Calculated properties

## magnesium oxide, calcium incorporated on the magnesium sublattice (Ca_Mg), electrically neutral
PBEsol results
distance from Ca to O (the 6 nearest O): 2.21 Å
stretching force constant between Ca and O (the 6 nearest O): 4.8 eV/Å²

## monoclinic gallium oxide, calcium incorporated on the gallium sublattice (Ca_Ga), octahedrally coordinated Ga site, q = -1
HSE06 results
distance from Ca to O (the 5th to 6th nearest O): 2.30 Å
stretching force constant between Ca and O (the 5th to 6th nearest O): 3.3 eV/Å²

## zinc oxide, calcium incorporated on the zinc sublattice (Ca_Zn), electrically neutral
HSE06 results
distance from Ca to O (the 3 nearest O): 2.17 Å
stretching force constant between Ca and O (the 3 nearest O): 7.1 eV/Å²
distance from Ca to O (the 4th nearest O): 2.21 Å
stretching force constant between Ca and O (the 4th nearest O): 5.9 eV/Å²

## rhombohedral indium gallium zinc oxide (space group R3m), calcium incorporated on the gallium sublattice (Ca_Ga), ordered model, q = -1
r2SCAN results
distance from Ca to O (the 3 nearest O): 2.17 Å
stretching force constant between Ca and O (the 3 nearest O): 7.3 eV/Å²
distance from Ca to O (the 4th nearest O): 2.20 Å
stretching force constant between Ca and O (the 4th nearest O): 5.9 eV/Å²
distance from Ca to O (the 5th nearest O): 2.25 Å
stretching force constant between Ca and O (the 5th nearest O): 4.6 eV/Å²